{"compound": "Re_6 cluster on a 1T-PtSe2 monolayer", "system": "lowest form found, unreacted with the surface", "method": "rev-vdW-DF2", "remark": "the same calculation in r2SCAN+rVV10 missed its lab check; rests on an intact structure that is metastable against reacting with the surface", "Eb = [n E_adatom/slab − E_cluster/slab − (n − 1) E_slab]/n [eV]": 2.87, "E_(N−1) + E1 − EN (adsorbed clusters and isolated adatom) [eV]": 5.08, "formation energy per atom with respect to bulk metal [eV]": 2.71, "per-atom atomisation energy of the adsorbed cluster into gas-phase atoms, leaving the clean slab [eV]": 5.38}
{"compound": "a 4-atom Cu cluster on bare Si(100), with buckled dimers (p(2×2))", "system": "lowest form found, unreacted with the surface", "method": "r2SCAN+rVV10", "remark": "this method missed its lab check; may include a change of the surface itself; an atom lies within the surface; includes the cost of raising sunken adatoms to the surface; the intact adatom is only metastable", "Eb = [n E_adatom/slab − E_cluster/slab − (n − 1) E_slab]/n [eV]": 0.16, "E_(N−1) + E1 − EN (adsorbed clusters and isolated adatom) [eV]": 0.37}
{"compound": "a 6-atom Cu cluster on TiN(111), with a full layer of F in the places of the next N", "system": "lowest form found, unreacted with the surface", "method": "r2SCAN+rVV10", "remark": "this method missed its lab check; the intact adatom is only metastable; an idealized termination", "Eb = [n E_adatom/slab − E_cluster/slab − (n − 1) E_slab]/n [eV]": 2.01, "E_(N−1) + E1 − EN (adsorbed clusters and isolated adatom) [eV]": 2.84}
{"compound": "Bi_5 on OH-covered monoclinic HfO2(-111) (terminal OH: 2.3 nm⁻², bridging OH: 2.3 nm⁻²)", "system": "lowest form found, unreacted with the surface", "method": "DFT (PBEsol)", "remark": "the same calculation in r2SCAN+rVV10 missed its lab check", "Eb = [n E_adatom/slab − E_cluster/slab − (n − 1) E_slab]/n [eV]": 1.66, "E_(N−1) + E1 − EN (adsorbed clusters and isolated adatom) [eV]": 1.17, "per-atom atomisation energy of the adsorbed cluster into gas-phase atoms, leaving the clean slab [eV]": 2.39, "binding energy relative to separate adsorbed clusters of 3 and 2 atoms (positive if bound) [eV]": 1.67}